Simulation summary

r2SCAN+rVV10 run on initially bare α-Al2O3(0001), after replacing 2.9 O per nm² by S, 1.37 nm² surface cell (remark: a rebuilt layer, which a real surface needn't reach) finished: number of broken back bonds in the cell = 6